PET-MAD, by heating in classical dynamics run on rubidium lead trichloride [No. 127], temperature: 800 finished: onset temperature of the first change in average crystal symmetry in MD heating runs using a universal machine-learning potential = 75 K
r2SCAN+rVV10 run on PbIn2Se4 [Cccm] finished: cell volume per atom = 28.4 Å³/atom